Simulation summary

GaAs [F4̄3m], coherent twin boundary on (111), rotational twin, 3% compressive strain normal to the plane, including the work against the corresponding constant stress, periodic images 35 Å apart | HSE06 on r²SCAN geometries (remark: not checked against measurements) | calculated band gap without the fault 1.356 eV